{"formula": "intermetallic TiPdZnAl", "sg": "F-43m", "xc": "OFR2", "formation energy [eV per atom]": -0.5}